DFT results

1. rhombohedral Cu3 Rh1 Zr4 [R-3m], Pt-on-Rh substitution (Pt(Rh)), 1/4 substitution: DFT-r2SCAN electronic DOS in a window of about ±0.4 eV centered on the Fermi energy 0.839 states/eV per atom